Computed values

AuInSn (F-43m) was studied in PET-OMat-S (machine-learned potential), where its softest optical mode frequency at q = 0 (negative if unstable) equals 100.4 cm⁻¹. trigonal Pb₂MgSSe₂ (P3̄m1) was studied in PET-OMat-S (machine-learned potential), where its incompressibility equals 51 GPa. Within DFT (r2SCAN), FeSi-type CoSi is found to have a V/N of 10.5 Å³/atom. tetragonal ordered HgS₀.₇₅Te₀.₂₅ (I4̄2m) (-1.2% (001) biaxial strain) was studied in DFT (PBE), where its E_strained − E_unstrained equals 0.889 meV per atom and its mean in-plane stress σ∥ (positive = tensile) equals -0.424 GPa. orthorhombic HgCu₂SiTe₄ (Aem2) was studied in DFT (LDA), where its ΔHf equals -0.05 eV atom⁻¹. Within DFT (r2SCAN), monoclinic CrCuO₃ (Cc) is found to have a largest local spin magnetic moment μ_spin of 2.810 μ_B. tetragonal IrTiSr₂S₆ (I4/m) was studied in DFT (PBE), where its V/N equals 20.9 Å³/atom. rhombohedral ordered Ga₀.₅Al₀.₅N (R3m) (+3% (0001) biaxial strain) was studied in HSE06@PBE, where its calculated min. direct gap equals 3.347 eV.